C2Cl6Se (P21/m), at 3 GPa | GW (G0W0 from r2SCAN) | calculated direct gap E_g,dir 3.279 eV
MgLa2O4 (Cmce) | DD-RSH-CAM | calculated direct gap E_g,dir 5.877 eV
zinc-blende SiGe (F-43m), -3.6% [001] uniaxial strain, lateral dimensions fixed | PBEsol0 | calculated direct gap E_g,dir 3.574 eV
Al5Ga3N8 (C222), +1.5% [100] uniaxial strain | DFT-LDA | calculated direct gap E_g,dir 2.313 eV
In3GaP3As (Amm2) | GW (G0W0 from HSE06) | calculated direct gap E_g,dir 1.165 eV
Lu2C2N4O (C2/c), (001) in-plane biaxial strain of -1% | HSE12 | calculated direct gap E_g,dir 5.545 eV
C4HN5 (P2_1/c) | r2SCAN+D3(BJ) | calculated direct gap E_g,dir 4.231 eV
Ge3SSeTe (Cm) | HSE | calculated direct gap E_g,dir 0.651 eV
Cd2HfTiO6 (R3) | HSE | calculated direct gap E_g,dir 4.761 eV
CsNa2As (R-3m) | M05-2X | calculated direct gap E_g,dir 2.405 eV
t-LaVO4, +2% [100] uniaxial strain, lateral dimensions fixed | GGA-PBEsol | calculated direct gap E_g,dir 3.065 eV
Rb2SiH6 (Fm-3m) | r²SCAN | calculated direct gap E_g,dir 2.985 eV
C12H4F4Cl2Se2 (P-1) | r2SCAN+D3(BJ)+SOC | calculated direct gap E_g,dir 1.897 eV
Ca2Al2Te5 (P-3m1), (0001) in-plane biaxial strain of +0.8% | r2SCAN+D3(BJ) | calculated direct gap E_g,dir 0.765 eV
ZnAl4As4S (R3m), (0001) in-plane biaxial strain of -3.6% | MS2 | calculated direct gap E_g,dir 1.806 eV
hexagonal HgO, (10-10) in-plane biaxial strain of -1.5% | DSH | calculated direct gap E_g,dir 3.291 eV
NaIn3P2Te2 (P-4m2), on the lattice of AgIn3P2Te2 | CAM-B3LYP | calculated direct gap E_g,dir 4.257 eV
Mg2Hg3S5 (I-4m2) | rSCAN | calculated direct gap E_g,dir 1.051 eV
K2GeI6 (I4/m) | TPSSh | calculated direct gap E_g,dir 0.914 eV
GeSn2Se2Te (Fmm2) | OFR2 | calculated direct gap E_g,dir 0.338 eV
SrTi3O7 (P2_1/m), -2% [100] uniaxial strain | r2SCANh | calculated direct gap E_g,dir 4.048 eV
GeI3 (R-3), on the lattice of GeBr3 | HSE06+D3 | calculated direct gap E_g,dir 2.742 eV
CaS2C2O6F6 (R-3), (0001) in-plane biaxial strain of +1.2% | evGW@r2SCAN | calculated direct gap E_g,dir 11.40 eV
In2Zn2O5 (P-3m1) | RS-DDH | calculated direct gap E_g,dir 2.763 eV